Simulation summary

* tetragonal Ca₄CdO₅ (calcium cadmium oxide) (I4/m): DFT-r2SCAN formation energy -2.84 eV atom⁻¹
* cubic Be₄SiP₄ (P-43m): DFT-r2SCAN formation energy -0.25 eV atom⁻¹
* tetragonal AgAuGa₂Te₄ (silver gold gallium telluride) (I-4): r2SCAN+rVV10 formation energy -0.26 eV atom⁻¹
* monoclinic CaSc₂Se₄ (calcium scandium selenide) (P2/m): r2SCAN+rVV10 formation energy -2.07 eV atom⁻¹